| Compound | Space group | Case | Functional | Result |
|---|---|---|---|---|
| CaZnOS | P63mc | -0.75% uniaxial strain along [11-20] | r2SCAN | energy relative to the unstrained cell 0.321 meV/atom; uniaxial stress, positive in tension -0.800 GPa |
| MoSi2-type Au2Al | - | biaxial ε_∥ = +3%, (110) plane | PET-OMAD-S (machine-learned potential) | energy relative to the unstrained cell 10.70 meV/atom; mean in-plane stress, positive in tension 3.376 GPa |
| CdZnSeTe | R3m | biaxial ε_∥ = +0.8%, (10-10) plane | PET-OMAD-S (machine-learned potential) | energy relative to the unstrained cell 0.856 meV/atom; mean in-plane stress, positive in tension 0.626 GPa |
| 1T-HfS2 | P-3m1 | +3% uniaxial strain along [1-100] | rev-vdW-DF2 | energy relative to the unstrained cell 7.888 meV/atom; uniaxial stress, positive in tension 3.877 GPa |
| BeMgZn2S4 | P-42m | biaxial ε_∥ = -1.5%, (100) plane | PET-OMat-S (machine-learned potential) | energy relative to the unstrained cell 2.602 meV/atom; mean in-plane stress, positive in tension -1.466 GPa |
| AlSb | - | +1% strain applied along the [110] axis | r2SCAN | energy relative to the unstrained cell 0.777 meV/atom; uniaxial stress, positive in tension 0.836 GPa |
| zinc blende MgTe | - | +6.75% shear deformation between [001] and [110] | SCAN | energy relative to the unstrained cell 9.126 meV/atom; shear stress 1.285 GPa |
| Mg2ZnO3 | Immm | +1.6% strain applied along the [001] axis | rigid-ion Morse (force field) | energy relative to the unstrained cell 1.920 meV/atom; uniaxial stress, positive in tension 4.057 GPa |
| CdAlSbSe | R3m | biaxial ε_∥ = -3%, (0001) plane | PBEsol | energy relative to the unstrained cell 16.76 meV/atom; mean in-plane stress, positive in tension -3.234 GPa |
| Cs2SeI4 | I4/mmm | biaxial ε_∥ = +1.5%, (001) plane | r2SCAN | energy relative to the unstrained cell 0.866 meV/atom; mean in-plane stress, positive in tension 0.165 GPa |
| laitakarite (Bi4Se3) | - | -3% strain applied along the [1-100] axis | r2SCAN+D3(BJ) | energy relative to the unstrained cell 3.814 meV/atom; uniaxial stress, positive in tension -1.206 GPa |
| In2Al4P3Sb3 | P3m1 | -3% biaxial (11-20) strain at constant perpendicular cell length | BEEF-vdW | energy relative to the unstrained cell 21.76 meV/atom; mean in-plane stress, positive in tension -4.506 GPa |
| SnO2 | Pbca | +1.5% biaxial strain in the (001) plane | PBEsol | energy relative to the unstrained cell 5.168 meV/atom; mean in-plane stress, positive in tension 4.372 GPa |
| AlBN2 | Cm | biaxial ε_∥ = -0.5%, (010) plane | SCAN+rVV10 | energy relative to the unstrained cell 0.831 meV/atom; mean in-plane stress, positive in tension -2.731 GPa |
| TiV2MoO6 | R3 | biaxial ε_∥ = +2.4%, (11-20) plane | PET-OMat-S (machine-learned potential) | energy relative to the unstrained cell 7.473 meV/atom; mean in-plane stress, positive in tension 4.909 GPa |
| Cd2Hg3Te5 | R3m | -3% biaxial strain in the (0001) plane, other dimensions held | SevenNet-l3i5 (machine-learned potential) | energy relative to the unstrained cell 17.43 meV/atom; mean in-plane stress, positive in tension -2.685 GPa |